{"formula": "amorphous InGaZnO4 of low density (5.24 g/cm³)", "case": "O atom (bonded to 1 In, 1 Ga and 1 Zn; 3.04 Å from the defect) at interstitial H (charge -1; as H on metal; nearest metals In at 1.8 Å, In at 2.9 Å, Zn at 3.3 Å, In at 3.4 Å and Zn at 3.5 Å)", "xc": "DFT (r2SCAN)", "remark": "such values missed their lab check; a learned potential made the glass; usually not the lowest form at this charge", "¹⁷O C_Q [MHz]": 4.88, "asymmetry η_Q of the quadrupole coupling tensor": 0.23}